Computed values

Formula; Symmetry; System; Theory; Remark; Specific surface energy [J/m^2]
trigonal Cu2GeSnY2; No. 156; (11-20) slab, d_slab = 6.5 Å; BEEF-vdW; doubtful: it includes the strain energy of another functional's geometry; 1.31
rhombohedral Al4CuTi2; No. 160; (11-20) slab, d_slab = 7.0 Å; r2SCAN; -; 1.39
Y2NiF8; C2/m; (110) surface, 11.0 Å film; HSE06; -; 1.02
tetragonal Al4InPSb4; No. 82; (100) slab, d_slab = 4.8 Å; PET-OMAD-S (machine-learned potential); -; 0.87
rhombohedral Mn7Zr6; No. 166; (10-11) slab, d_slab = 4.2 Å; MACE-MPA-0 (machine-learned potential); -; 1.96
rhombohedral Co2CuSc4; No. 166; (0001) slab, d_slab = 7.0 Å; HSE06; doubtful: it includes the strain energy of another functional's geometry; 1.16
CoPt2Ni2Si4; P3m1; (11-20) surface, 7.8 Å film; HISS; doubtful: it includes the strain energy of another functional's geometry; 1.69
monoclinic yttrium orthoniobate (YNbO4); No. 13; (010) slab, d_slab = 5.4 Å; MACE-MPA-0 (machine-learned potential); -; 1.06
tetragonal Hg2Te3Zn; No. 119; (100) slab, d_slab = 11.2 Å; HSE06; -; 0.17
Pb2CdTe3; Immm; (001) surface, 19.9 Å film; HSE06; doubtful: it includes the strain energy of another functional's geometry; 0.30
InGaTe; P3m1; (11-20) surface, 8.3 Å film; TM; doubtful: it includes the strain energy of another functional's geometry; 0.43
tetragonal AgCu3; No. 123; (110) slab, d_slab = 3.8 Å; r2SCAN; -; 1.42